LaAuCuGa2 (space group P4/nmm), (001) plane strained biaxially by -0.5% by DFT-PBEsol => density of states within about 0.2 eV of the Fermi energy 0.587 states/eV per atom, mean in-plane stress σ∥ (positive = tensile) -0.672 GPa
TiCu4 (space group I4/m), +3% biaxial strain in the (001) plane by mBEEF => density of states within about 0.2 eV of the Fermi energy 0.443 states/eV per atom
NpSO5, sheet by DFT-r2SCAN => highest spin magnetic moment among all atomic sites 0.788 μ_B
K2Au2TiSe4 (space group C222) by DFT-HSE06 => density 5.601 g/cc, ⟨dNN⟩ 2.693 Å, length of lattice vector a 6.077 Å, unit cell dimension b 13.48 Å, unit cell dimension c 6.052 Å, ⟨dNN⟩ (Au site, 4-fold coordination) 2.617 Å